DFT results

Compound	Symmetry	Case	Theory	Result
tetragonal yttrium(III) phosphate	-	(110) face, 2 O termination above YP	DFT-r2SCAN	outward shift δz of outer O atoms with respect to mid-slab 0.04 angstrom
monoclinic WSiO<sub>5</sub>	C2/c, no. 15	(10-1) face, a half-occupied layer of SiO termination above O	DFT-r2SCAN	outward shift δz of outer O atoms with respect to mid-slab 0.51 angstrom; outward shift δz of outer Si atoms with respect to mid-slab -1.65 angstrom
CePd2Ga2	P4/nmm	(100) surface, ending in CePd2Ga2 over CePd2Ga2	DFT-r2SCAN	outward shift δz of outer Ce atoms with respect to mid-slab -0.29 angstrom; outward shift δz of outer Ga atoms with respect to mid-slab 0.06 angstrom
orthorhombic CaV<sub>3</sub>Sb<sub>4</sub>	Fmmm, no. 69	(011) face, Sb termination above Sb	DFT-r2SCAN	outward shift δz of outer Sb atoms with respect to mid-slab -0.32 angstrom